Simulation summary

Zn3S2Te (Imm2, #44), V_{Zn}^{×} defect (next to 3 S and 1 Te), relative to the pure elements, supercell of 30 atoms by PET-OMat-S+D3(BJ) (machine-learned potential) -> ΔEf 2.66 eV
Ca2Ni (Pnma), (010) surface, 7.9 Å film by HSE12s -> calculated energy gap 0.00 eV
(10-10)-oriented Be3N2 surface (P6_3/mmc, #194), 7.4 Å thick film by DFT-HSE06 -> E_surf 1.82 J/m²
Sn2SiGe3 (Pmm2, #25), Bi_{Ge} defect (next to 2 Ge and 2 Si), 1/12 substitution by DFT-r2SCAN (remark: doubtful) -> substitution energy 0.95 eV
(110)-oriented WCu4Al3 surface (P4/mmm, #123), 7.8 Å thick film by DFT-r2SCAN -> workfunction 4.52 eV
SrCu2O4 (I4_1/a, #88), Pt_{Cu} defect, 1/8 substitution by DFT-HSE06 -> substitution energy -0.05 eV
In2Ga3As3Sb2 (I-4m2) by r²SCAN0 -> calculated maximum bandgap in the neighbourhood of the Fermi energy 1.076 eV, calculated highest occupied to lowest unoccupied eigenvalue gap 1.076 eV
cubic perovskite SrFeO3 by PBEsol+DMFT -> largest paramagnetic-state d-shell local moment at long times 3.654 Bohr magnetons, maximum instantaneous local moment of a d shell 3.827 Bohr magnetons